First-principles data

Task: estimate the r2SCAN on HSE06 geometries result for Cd replacing Si (CdSi) in beta-Si₃N₄ (space group P6₃/m, no. 176) (charge 0, spin 1, about Cs symmetry, nucleus: Si with 4 N at 1.71 to 1.73 Å, 1.73 Å from the atom with the most spin, mean of 3 alike).
Answer: spin-up minus spin-down electron count in the atom's Voronoi cell -0.002 electrons

Task: estimate the PBEsol on r2SCAN geometries result for Y diffusing by the vacancy mechanism in Al₃Sc (space group Pm-3m, no. 221) (begun from Y on an Al site and an Al vacancy, lowest pair configuration with Y relocated to an Sc site) (remark: not checked against measurements; activation energies built on it missed their lab check).
Answer: migration barrier in all three dimensions 1.59 eV and energy of the highest solute–vacancy exchange transition state above the lowest-energy solute–vacancy pair 1.59 eV

Task: estimate the r2SCAN+rVV10//rev-vdW-DF2 result for HN(CH₃)₂ on Al/Cu-terminated θ-CuAl₂(101) (remark: the same calculation in rev-vdW-DF2 missed its lab check).
Answer: adsorption energy (negative values indicate binding) -1.36 eV and ΔE_f (vs. CH₄(g), NH₃(g), H₂(g)) 0.75 eV

Task: estimate the r2SCAN+rVV10//rev-vdW-DF2 result for the reaction Mo((CH3)3CN)2(N(CH3)2)2* → Mo((CH3)3CN)2(N(CH3)2)* + N(CH3)2* on Mo(110) precovered with 4.6 CO per nm² (1.75 nm² cell) (remark: the same calculation in rev-vdW-DF2 missed its lab check on clean surfaces' barriers; any barrier to entering the layer is left out).
Answer: E_TS − E(gas-phase reactant) -4.37 eV

Q: What does rev-vdW-DF2//r2SCAN+rVV10 give for pyridine adsorbed on GaN(0001), with three F for every four top Ga atoms (coverage 0.95 per nm², intact) (remark: not checked against measurements; the slab has an unscreened polarization field; a bond of the surface opens)?
A: The E_ads (negative for stable adsorption) is -1.88 eV.

Task: estimate the detailed balance with unit sticking on rev-vdW-DF2 result for C2H6 adsorbed on Al/Ru-terminated RuAl(110) (remark: this method missed its lab check on binding energies).
Answer: log10 k_des(200 °C) in s⁻¹ 11.0, log10 k_des(300 °C) in s⁻¹ 11.6 and log10 k_des(400 °C) in s⁻¹ 12.0

Task: estimate the DFT-r2SCAN result for an As substitutional complexed with a Pt substitutional (AsSi–PtSi) in c-Si (most stable geometry for each charge state).
Answer: lowest eigenvalue of the elastic dipole tensor in charge state 0 (positive for lattice expansion) -7.8 eV, middle principal value of the elastic dipole tensor P_ij at q = 0 (positive = expands the crystal) -0.4 eV and largest principal value of the elastic dipole tensor in charge state 0 (positive for lattice expansion) 9.3 eV

Q: What does ωB97X-D3(BJ) give for an intermediate of the gas-phase ligand exchange Cu(hfac)(vtms) + BH3 → CuH(vtms) + BH2OC(CF3)(CHC(CF3)(O)) (singlet, with both the old and the new bonds; hfac: hexafluoroacetylacetonate, vtms: vinyltrimethylsilane, SiC5H12)?
A: The relative entropy at 298 K and 1 bar (vs. separated reactants) is -159.7 J/(mol K), the d(Cu–B) of the additional bond between the reactants is 2.16 Å, the Mayer bond order for the additional inter-reactant Cu-B bond is 0.37, the d(Cu–H) of the additional bond between the reactants is 1.88 Å, the Mayer bond order for the additional inter-reactant Cu-H bond is 0.22 and the Hirshfeld partial charge summed over the first reactant's atoms is 0.30 e.

Task: estimate the r2SCAN+rVV10 result for the reaction Si-Si + H2S → Si-SH + H-Si of one molecule with one Si-Si bond in a-SiC:H with 42 at.% H (modeled as Si₄₀C₄₄H₆₀) (at one 2.21 Å bond picked for a low transition state, with the attacked Si bonded to 1 H, 2 C and 1 Si, and the leaving Si to 3 C and 1 Si at angles of 88°, 100° and 115° to the bond, at the transition state) (remark: the glass is a bond-switching model; other bonds change too; the attacked bond doesn't fully break).
Answer: partial charge of the attacked silicon from Bader analysis 2.56 e, atoms-in-molecules (AIM) net charge of the leaving silicon 2.55 e, q_Bader(S of the molecule) -0.43 e and net Bader charge on the transferring H -0.74 e

Q: What does PBE0-D3(BJ)/SMD//B3LYP-D4 give for cleavage of Si-C in SiF₃-CH₂Cl(aq) under acid hydrolysis by H₃O⁺, cluster model of an as-deposited or plasma-exposed low-k dielectric film (1 M etchant, 3 more waters treated explicitly, associative channel) (remark: this method missed its lab check; probably too high, as the hydronium must stay beside the bond)?
A: The Gibbs free energy of association of the separated reactants into the reactant complex at 25 °C is 37.3 kJ/mol, the ΔG‡(TS1) vs. separated reactants (Si–O formation + H transfer, 25 °C) is 81.8 kJ/mol, the Gibbs energy of the addition intermediate at 25 °C measured from the isolated reactants is 64.9 kJ/mol, the relative free energy of the second TS (reference: separated reactants), Si–O bond forming and Si–C bond breaking with transfer of H, 25 °C is 174.0 kJ/mol and the relative Gibbs energy of the post-reaction complex (25 °C, separated reactants as zero) is -50.9 kJ/mol.

Task: estimate the ωB97M-V//ωB97X-D3(BJ) (ωB97X-V for some structures) result for the oxidative addition reaction RuCl₂(CO)₂ + SiH₂Cl₂ → Ru(SiH₂Cl)Cl₃(CO)₂ in the gas phase (remark: this method missed its lab check on transition metals' reaction enthalpies; a species has a lower, rearranged form; a species is a high-lying triplet, not what would really form).
Answer: ΔH_r(T = 298 K) 135.0 kJ/mol, ΔG_rxn (100 °C, 1 bar) 186.4 kJ/mol, ΔG_rxn (200 °C, 1 bar) 200.9 kJ/mol, ΔG_rxn (300 °C, 1 bar) 215.3 kJ/mol and ΔG_rxn (400 °C, 1 bar) 229.6 kJ/mol

Task: estimate the DD-r2SCAN result for Ca replacing Al complexed with a N vacancy (CaAl–VN) in wurtzite AlN (space group P6₃mc, no. 186) (most stable geometry for each charge state) (remark: not checked against measurements).
Answer: relaxation volume of the defect with charge +2, electron chemical potential at the VBM 12.9 Å³, V_rel (q = +2, E_F = CBM) 26.9 Å³, strain derivative of the defect formation energy, dE_f/dε, for biaxial tension in the (001) plane, q = +2, E_F at the VBM -143 meV/%, strain derivative of the defect formation energy for uniaxial stress along [100] (tensile strain positive), charge state +2, E_F at the VBM, minimum over defect orientations -53 meV/% and upper limit over orientations of the formation energy vs. tensile strain slope, uniaxial stress along [100], charge +2, Fermi energy at the valence band edge -50 meV/%

Q: What does DFT-HSE06 give for antisite Si on the C sublattice complexed with an interstitial F atom (Si_C–Fᵢ) in 4H-SiC (4H polytype, charge 0, spin 1/2, on the hexagonal site of C, about Cs symmetry, nucleus: Si with 1 F at 1.90 Å and 4 Si at 2.18 to 2.24 Å, part of the defect and with the most spin) (remark: this charge is never the stable one)?
A: The spin-up minus spin-down electron count in the atom's Voronoi cell is 0.233 electrons, the site-projected net spin of s character (PAW sphere) is 0.004 electrons, the atomic p spin population ρ_p (PAW sphere) is 0.101 electrons and the d contribution to the site's PAW-sphere spin magnetisation is 0.031 electrons.

Task: estimate the HSE06 on r2SCAN geometries result for an In atom (bonded to 6 O; 3.95 Å from the defect) at an O vacancy with one H 2.1 Å away (charge -1; as H on metal; the missing O was bonded to 2 In and 1 Ga; the metals nearest to the vacant site are Ga at 1.5 Å, In at 1.7 Å, In at 2.3 Å, Ga at 3.8 Å and In at 3.9 Å) in amorphous InGaZnO_x (In/Ga/Zn molar ratio 2/1/1) (remark: such values missed their lab check, which had only other elements; a learned potential made the glass; metals trap two of the electrons, and in HSE06 such forms are almost never as stable as charge +1).
Answer: ¹¹⁵In nuclear quadrupole coupling constant (C_Q) 113 MHz

Task: estimate the r2SCAN+rVV10 result for a free-standing (100) film of 6 cation layers cut from polar orthorhombic (Pca21) HfO2 (polar axis c, 1×2 cell, bare, doped with 1 N for O and 1 F for O per 51 Å² cell, dopants in the outermost cation layer) (remark: not checked against measurements).
Answer: shortest N–F distance 3.02 Å and mean change of the bond vectors well away from the dopants 0.01 Å

Task: estimate the DFT-r2SCAN result for a Zn atom (bonded to 4 O; 3.87 Å from the defect) at interstitial H (charge -1; as a hydroxyl; nearest metals In at 2.5 Å, In at 2.7 Å, In at 2.8 Å, In at 2.8 Å and In at 3.1 Å) in amorphous In-Zn-O with In:Zn = 1:1 (remark: not checked against measurements; a learned potential made the glass; it may ionize in a larger cell; metals trap two of the electrons, and in HSE06 such forms are almost never as stable as charge +1; without the cell's charged background, about 0.2 eV higher per unit of positive charge; with the core hole its sign may differ).
Answer: Zn 1s binding energy shift without final-state effects, relative to the Zn average in the defect-free film -0.21 eV and Zn 1s binding energy shift in the initial-state approximation, relative to the same atom without the defect 0.01 eV

Task: estimate the DFT-r2SCAN result for a Zn atom (neighbours O at 1.88, 1.91 and 2.01 Å; H at 1.93 Å; nearest metal In at 3.14 Å; 1.93 Å from the defect) at an O vacancy holding one H (charge +1; as H on metal; the missing O was bonded to 3 In and 1 Zn; nearest metals Zn at 2.0 Å, In at 2.1 Å, In at 2.2 Å, In at 2.8 Å and In at 3.5 Å) in amorphous In-Zn oxide (In:Zn = 2:1) (remark: not checked against measurements; a learned potential made the glass; without the cell's charged background, about 0.2 eV higher per unit of positive charge; with the core hole its sign may differ).
Answer: Zn 1s binding energy shift without final-state effects, relative to the Zn average in the defect-free film 0.67 eV and Zn 1s binding energy shift in the initial-state approximation, relative to the same atom without the defect 0.81 eV

Q: What does PBEsol on HSE06 geometries give for Zr replacing Si complexed with an interstitial K atom (Zr_Si–Kᵢ) in quartz (SiO₂) (space group P3₂21, no. 154) (charge 0, spin 1/2, about C1 symmetry, nucleus: Si with 4 O at 1.58 to 1.63 Å, 3.23 Å from the atom with the most spin) (remark: this charge is never the stable one)?
A: The spin-up minus spin-down electron count in the atom's Voronoi cell is 0.005 electrons.

Q: What does DFT-r2SCAN give for densified glassy SiO₂ with a single Mo interstitial (charge state 0, averaged over the lowest-energy site in each cell) (remark: the glass is a bond-switching model)?
A: The net atomic charge of Mo from Bader analysis is 1.04 e and the M_tot is 4 Bohr magnetons.

Task: estimate the r2SCAN+rVV10 result for initially clean Ru(10-10) after adsorption of 13.1 N atoms per nm² (lateral cell area of 0.92 nm²) (remark: a rebuilt layer, which a real surface needn't reach; r2SCAN+rVV10's magnetism here may be an artefact).
Answer: pre-modification mean Bader charge, lifted surface Ru bonded to 3 added N -0.04 e, final mean Bader charge on lifted surface Ru with 3 bonds to added N 0.95 e, Ru–Ru distance prior to modification, averaged over the intact back bonds of a lifted surface Ru that ends up bound to 3 added N 2.608 Å and post-modification mean bond distance of intact back bonds to Ru for lifted surface Ru coordinated by 3 added N 2.698 Å

Task: estimate the RPBE//rev-vdW-DF2 result for Co(CO)₃(NO)* → Co(CO)₃* + NO* on H-precovered, Si-terminated CoSi₂(111) (8.1 H/nm²) (simulation cell of 1.12 nm² in the surface plane) (remark: counts from the reactant's rearranged layer; the top may be too high, as its layer is in a higher form than the reactant's; the clean surface's value is doubtful; DFT didn't follow the whole path; it binds differently on the clean surface).
Answer: change in transition-state energy from the clean surface, with both energies relative to the gas 0.42 eV

Task: estimate the DFT-HSE06 result for Ti replacing Zr complexed with an O vacancy (TiZr–VO) in m-ZrO₂ (charge 0, spin 1, on the O site with 3 Zr at a mean 2.09 Å, about C1 symmetry, nucleus: O with 4 Zr at 2.10 to 2.28 Å, 4.92 Å from the atom with the most spin).
Answer: oxygen-17 hyperfine interaction tensor eigenvalue closest to zero -2.27 MHz, ¹⁷O A-tensor eigenvalue of intermediate magnitude -2.40 MHz, ¹⁷O principal hyperfine coupling constant (largest in magnitude) -4.07 MHz and core correction A_1c to the ¹⁷O Fermi-contact hyperfine coupling 0.33 MHz

Q: What does binary-encounter-Bethe (BEB) theory on G0W0 levels//ωB97X-D3(BJ) give for gaseous BMe3(NH3) (name: amminetrimethylboron) (remark: not checked against measurements)?
A: The total electron-impact ionization cross section at 10 eV is 0.0256 Å², the total electron-impact ionization cross section at 12 eV is 0.610 Å², the total electron-impact ionization cross section at 15 eV is 2.50 Å², the total electron-impact ionization cross section at 20 eV is 6.12 Å², the total electron-impact ionization cross section at 30 eV is 11.3 Å² and the total electron-impact ionization cross section at 50 eV is 15.3 Å².

Task: estimate the LAK on r2SCAN geometries result for an O atom (neighbours Ga at 2.04 Å (which has 5 O), In at 2.07 Å (5 O), In at 2.24 Å (4 O), In at 2.27 Å (5 O); 2.57 Å from the defect) at an O vacancy holding one H (charge -1; as H on metal; the missing O was bonded to 4 In; nearest metals In at 2.1 Å, In at 2.2 Å, In at 2.3 Å, In at 2.4 Å and Ga at 2.7 Å) in amorphous In-Ga-O with In:Ga = 2:1 (remark: such values missed their lab check; a learned potential made the glass; it may ionize in a larger cell; metals trap two of the electrons, and in HSE06 such forms are almost never as stable as charge +1).
Answer: ¹⁷O C_Q -2.15 MHz and η (EFG) 0.19